DFT results

r2SCAN+rVV10 gives a (112)-oriented D022 TiAl3 surface (I4/mmm) a work function φ of 4.27 eV.
r2SCAN+rVV10 gives a (111)-oriented L21 Cu2HfAl surface a specific surface energy of 2.28 J m⁻².
r2SCAN+rVV10 predicts that Ti3PbB (Pm-3m) has an average volume per atom of 16.2 Å³ per atom.
r2SCAN+rVV10 gives a (111)-oriented cubic LiRhIn2 surface (Fm-3m) a work function φ of 3.65 eV.
r2SCAN+rVV10 gives orthorhombic LaRhIn2 (Cmcm) a D_calc of 8.56 g/cm3, a ΔE vs. competing phases of -48 meV/atom, an E_coh of 4.61 eV/atom and a density of states at the Fermi energy of 0.40 per eV per atom.
DFT-LDA gives the (102) surface of Sc2Au (Pnma) a specific surface energy of 1.60 J m⁻².
DFT (r2SCAN) gives cubic RuSi31 (I-43m) a D_calc of 2.51 g/cm3, a ΔE vs. competing phases of 83 meV/atom and an E_coh of 4.69 eV/atom.
r2SCAN+rVV10 gives a (100)-oriented RuB2-type OsB2 surface a specific surface energy of 2.91 J m⁻².
r2SCAN+rVV10 predicts that Ta2OsB2 (P4/mnc) has a total magnetic moment per atom of 0.00 μB per atom.
a hydrogen-like model (on r2SCAN's band mass) gives a C substitutional on Ga in monoclinic Ga2O3 (remark: a hydrogen-like estimate) an E_C − E_D of 0.03 eV and a deepest defect transition level, from the nearer of the VBM and CBM of 0.03 eV.
DFT (r2SCAN) gives orthorhombic Lu2Ir2Ga (Immm) a total magnetic moment per atom of 0.00 μB per atom.
r2SCAN+rVV10 predicts that cubic ZrAu2Zn (Fm-3m) has a D_calc of 13.02 g/cm3, a ΔE vs. competing phases of 0 meV/atom, an E_coh of 4.33 eV/atom and a density of states at the Fermi energy of 0.38 per eV per atom.